Calculated properties

crystal; symmetry; theory; average volume per atom [Å^3/atom]
ZrTa2; Fd-3m; PBE; 20
Mg2TlZn; F-43m, #216; PBEsol+D3(BJ)-ATM; 20